With r2SCAN meta-GGA, we obtain for GeTe3 (P4/mmm) a lowest zone-centre optic mode frequency (negative when imaginary) of -109.2 cm-1.
Calculations on the Sr-Tb-Zn-Ga compound SrTbZn2Ga2 (P-3m1, trigonal) with PET-OMat-S (machine-learned potential) yield a lowest zone-centre optic mode frequency (negative when imaginary) of 72.19 cm-1.
Calculations on hafnium zirconium titanium selenide (HfZrTiSe6) (P3m1, trigonal) with rVV10 yield a lowest zone-centre optic mode frequency (negative when imaginary) of 20.25 cm-1.
With r2SCAN meta-GGA, we obtain for GaAl2P2As (I-4m2, tetragonal) (ε_[110] = +1.5%, uniaxial) a lowest zone-centre optic mode frequency (negative when imaginary) of 99.66 cm-1, a κl,avg (300 K) of 46.65 W/mK, a lattice thermal conductivity perpendicular to the c axis at 300 K of 53.61 W/mK and a κl,avg (300 K, no isotope scattering) of 47.94 W/mK.
With HSE06 hybrid DFT, we obtain for Heusler TaCo2Ga (biaxial ε∥ = -3.6%, (001) plane) a lowest zone-centre optic mode frequency (negative when imaginary) of 167.6 cm-1.
Calculations on Ti2Pt3 (C2/m) with MACE-MPA-0 (machine-learned potential) yield a lowest zone-centre optic mode frequency (negative when imaginary) of 91.58 cm-1.
With HSE06 hybrid DFT, we obtain for scandium zirconium titanium antimonide (ScZrTi2Sb2) (I4mm, tetragonal) a lowest zone-centre optic mode frequency (negative when imaginary) of 100.7 cm-1.
Calculations on La6AsPSe4 (C2/m, monoclinic) with DFT (PBEsol) yield a lowest zone-centre optic mode frequency (negative when imaginary) of 78.73 cm-1.
Calculations on Sn4SiGe3 (Cm) (+1% uniaxial strain along [001]) with GFN1-xTB (tight binding) yield a lowest zone-centre optic mode frequency (negative when imaginary) of 31.37 cm-1.
Calculations on ZnAl2Te4 (Fd-3m) with DFT (PBEsol) yield a lowest zone-centre optic mode frequency (negative when imaginary) of 55.48 cm-1, a κl,avg (300 K) of 5.191 W/mK and a κl,avg (300 K, no isotope scattering) of 5.281 W/mK.
Calculations on TaTiMo4 (P-3m1) with DFT (PBEsol) yield a lowest zone-centre optic mode frequency (negative when imaginary) of 157.7 cm-1, a phonon resistivity ρph perpendicular to c at T = 300 K of 8.726 uOhm cm, a phonon-limited resistivity along the c axis at 300 K of 8.695 uOhm cm, an EPC constant λ of 0.355 and an electron MFP at 300 K of 9.445 nm.
With DFT (PBEsol), we obtain for Al3N2As (P3m1, trigonal) a lowest zone-centre optic mode frequency (negative when imaginary) of 85.53 cm-1.